DFT results

Formula	Symmetry	Theory	Average Bader volume per Y atom [Å³]	Average Bader volume per Zr atom [Å³]	Average Bader volume per B atom [Å³]
B₆YZr₂	P6/mmm	r²SCAN	12.2	12.5	10.1